With r²SCAN, we obtain for cubic Laves phase HfCr₂ a lowest optical phonon at the zone centre (negative if imaginary) of 165.6 cm⁻¹. Calculations on Ag₂O₃ in Fdd2 ((100)-plane biaxial strain: -3%) with r²SCAN yield a lowest optical phonon at the zone centre (negative if imaginary) of 108.5 cm⁻¹.